Calculated properties

| crystal | space group | method | mean electron effective mass [m_e] | measured |
|---|---|---|---|---|
| zinc tungstate | I-4, no. 82 | r2SCAN | 3.11 | - |
| ZrSnO4 | P2/c | r2SCAN+rVV10 | 0.89 | - |
| HgTh(AsO4)2 | I-4m2, no. 119 | r2SCAN+rVV10 | 0.39 | - |
| LiSbClF5 | P1, no. 1 | r2SCAN+rVV10 | 1.02 | - |
| HgAl2O(BO3)2 | R32, no. 155 | r2SCAN+rVV10 | 0.78 | - |
| dolomite-type CaSn(BO3)2 | - | r2SCAN+rVV10 | 0.71 | - |
| CdThTeO6 | P312, no. 149 | r2SCAN+rVV10 | 0.62 | - |
| TiO2 | I-42d | r2SCAN+rVV10 | 1.24 | TiO2 (anatase, I41/amd): electron mass 1 m_e (smallest effective mass, slightly oxygen-deficient) |
| InGa(BO3)2 | P312 | r2SCAN+rVV10 | 0.37 | - |
| Cs2NaBiCl6 | Fm-3m | r2SCAN+rVV10 | 0.66 | - |
| Li2PbF6 | P-31m | r2SCAN+rVV10 | 0.98 | - |
| SbO(AsO4) | Pnma, no. 62 | r2SCAN+rVV10 | 0.34 | - |
| aluminum arsenate | R32, no. 155 | r2SCAN+rVV10 | 0.66 | - |
| HgCd2Cl6 | P-1 | r2SCAN+D4 | 0.59 | - |
| InSnF3 | P-3, no. 147 | r2SCAN | 1.00 | - |
| LiInO2 | I41/amd | r2SCAN+rVV10 | 0.31 | - |
| ScInF6 | R-3, no. 148 | r2SCAN+rVV10 | 0.70 | - |
| iodine pentafluoride | Cm, no. 8 | r2SCAN | 6.11 | - |
| TlInCl4 | I-42m, no. 121 | r2SCAN+rVV10 | 2.68 | - |